Calculated properties

r²SCAN+rVV10 gives Cu(001) bonded to BaO-ended cubic perovskite-structured BaZrO$_3$(001) an interfacial distance of 2.44 angstrom. r²SCAN+rVV10 gives Ru(0001) on MgO(110) (rock salt structure) an interfacial distance of 2.16 angstrom.